Computed values

| Formula | Symmetry | System | Method | Remark | Result |
|---|---|---|---|---|---|
| alpha-gallium nitride | - | Fe_{Ga}–Li_{Ga} center, charge -2, spin 5/2, about Cs symmetry, nucleus: Ga with 4 N at 1.88 to 1.99 Å, 3.14 Å from the atom with the most spin, mean of 2 alike | DD-PBE0 on HSE06 geometries | the isotropic part lacks core polarization | Fermi contact term for ⁶⁹Ga 17.3 MHz; Ga-69 dipolar hyperfine constant A_dip (A∥ = A_iso + 2A_dip) 1.51 MHz |
| dissociation of adsorbed Rh(hfac)(CO)2 into adsorbed Rh(CF3C(O)CC(CF3)O)(CO)2 and adsorbed H on Rh(211) carrying 11.2 preadsorbed B atoms per nm² | - | 1.78 nm² cell, hfac: hexafluoroacetylacetonate | harmonic transition-state theory on rev-vdW-DF2 | this method missed its lab check on clean surfaces' barriers; the surface itself rearranges; may be too fast, as any rise to the separated fragments isn't counted | log10 of the forward rate constant in s⁻¹ at 200 °C 3.4; log10 of the forward rate constant in s⁻¹ at 300 °C 5.0; log10 of the forward rate constant in s⁻¹ at 400 °C 6.1; log10 of the reactive uptake coefficient per gas-surface collision at T = 300 °C 0.0 |
| OH-terminated amorphous InGaZnO4 (6.9 OH nm⁻²) | - | C atom (in a molecule with no bond to the surface; bonded to O and Mo; one of 6 alike) of intact adsorbed Mo(CO)6, surface coverage 0.86 nm⁻² | r2SCAN ΔSCF on r2SCAN+rVV10 geometries | its lab check passed, but had no case like this; one small patch, and a learned potential made the glass; the surface is metastable, as it has a lower form | C 1s core-level binding energy (CLBE, from the surface's pre-adsorption vacuum level, aligned to one measured peak) 292.21 eV |
| rutile titanium dioxide | - | Mn_{Ti} defect, charge -1, spin 2, about D2h symmetry, nucleus: O with 2 Ti at 1.86 to 1.87 Å and 1 Mn at 2.09 Å, 2.09 Å from the atom with the most spin, mean of 2 alike | DD-PBE0 on HSE06 geometries | - | isotropic ¹⁷O hyperfine constant A_iso -13.7 MHz; ¹⁷O anisotropic hfi parameter (A∥ − a)/2 -0.82 MHz; quadrupolar coupling constant χ of oxygen-17 -1.70 MHz; net spin within the atom's Voronoi cell 0.037 electrons |
| c-silicon | - | Ga_{Si}–Mn_{i} center, charge 0, spin 2, about Cs symmetry, nucleus: Si with 3 Si at 2.35 to 2.39 Å, 1 Ga at 2.47 Å and 1 Mn at 2.70 Å, 2.7 Å from the atom with the most spin, mean of 2 alike | PBEsol on HSE06 geometries | - | net spin within the atom's Voronoi cell 0.063 electrons |
| aluminum nitride | P63mc | interstitial Be at the threading screw (c-type) dislocation, b = [0001], line direction [0001], lowest-energy core found, one defect every 10.0 Å along the line | r2SCAN | not checked against measurements | +2/+1 charge-state transition energy at the dislocation core, referenced to the bulk valence band edge 1.64 eV; +1/0 charge-state transition energy at the dislocation core, referenced to the bulk valence band edge 1.78 eV; 0/-1 charge-state transition energy at the dislocation core, referenced to the bulk valence band edge 2.94 eV; Fermi level above the bulk VBM at which the defect in the bulk changes between charge states +2 and +1 3.00 eV; Fermi level above the bulk VBM at which the defect in the bulk changes between charge states +1 and 0 3.88 eV |
| diamond-cubic germanium | - | S_{Ge}–V_{Ge} center, spin state with total moment 0 μB for defect charge 0 and 1 μB for defect charge -1 | HSE06 | the spin is unsure; other motions may carry the capture; depends on the cell's size; such barriers missed their lab check, and real ones can be far lower | Marcus barrier for valence-band hole capture by the -1 charge state 0.12 eV |
| rhodium aluminide | Pm-3m | Co diffusion by exchange with a vacancy, Al-site species + V_Al pair, chemical-potential range cut off by elemental precipitation or spontaneous vacancies, stability against other compounds not imposed | RPBE on r2SCAN geometries | the same calculation in r2SCAN missed its lab check; diffusion in real samples may be far faster | diffusion activation energy at the equilibrium vacancy concentration under Rh-rich conditions 2.38 eV; diffusion activation energy at the equilibrium vacancy concentration under Al-rich conditions 3.96 eV |